Simulation summary

formula  case  functional  remark  result
bare C54-TiSi2(001)  reaction HfCp2Me2 → Hf(C5H5)Me2* + C5H5* (HfCp2Me2 = bis(cyclopentadienyl)dimethylhafnium), 1.57 nm² cell  RPBE//r2SCAN+rVV10  r2SCAN+rVV10 missed its lab check on barriers; a lower, reacted state exists; other bonds change too; the saddle may be that of another motion; the slab has a lower form  reaction barrier from the adsorbed state 1.00 eV
β-Si3N4(0001) with 6.0 × 10¹⁴ cm⁻² OH and 6.0 × 10¹⁴ cm⁻² NH  reaction Ru(PhEt)(Et-chd) → Ru(PhEt)* + Et-chd (Ru(PhEt)(Et-chd) = (1-ethyl-1,4-cyclohexadiene)(ethylbenzene)ruthenium), in-plane cell area 1.50 nm²  optB88-vdW//r2SCAN+rVV10  r2SCAN+rVV10 missed its lab check on barriers; a lower path may exist; from a constrained structure, not a true saddle; the slab has a lower form  reaction barrier from the adsorbed state 2.75 eV; transition-state energy referenced to the reactants at infinite separation 1.69 eV
H/Ge(001)-(2×1) with ε∥ = −3.0%  reaction H* + H* → H2(g) (recombinative desorption) at the two atoms of one dimer (Ge-H and Ge-H), in-plane supercell area 2.41 nm²  HSE06-D3(BJ)//r2SCAN+rVV10  r2SCAN+rVV10 missed its lab check on barriers  activation energy E_a 2.24 eV; reverse barrier from the adsorbed products 0.95 eV
amorphous TiO2 with 4.1 OH per nm²  reaction O-H* + Hf(NO3)4 → O-Hf(NO3)3* + HNO3, 1.46 nm² cell  ωB97M-V//r2SCAN+rVV10  r2SCAN+rVV10 missed its lab check on barriers; one patch of a glass that a learned potential made  reaction barrier from the adsorbed state 0.84 eV; transition-state energy referenced to the reactants at infinite separation -1.01 eV